Mg8 S6 Se1 Te1 (I4̄2m, #121) / WC / direction-averaged hole mass mh (harmonic mean): 0.809 m0
BaCa2Sn (Cmcm), (001) surface, 4.5 Å film / HSE03+SOC / density of states within about 0.2 eV of the Fermi energy: 0.885 states/eV per atom
Co2Pt3NiCuAu (P-1) / MACE-MPA-0 (machine-learned potential) / B0: 204 GPa
Cu1 In1 Ni4 (F4̄3m, #216), neutral missing In atom, 24-atom host supercell / PBEsol+DMFT (remark: not the ground state) / largest paramagnetic-state d-shell local moment at long times: 0.208 μ_B / largest equal-time local magnetic moment of any d shell: 1.011 μ_B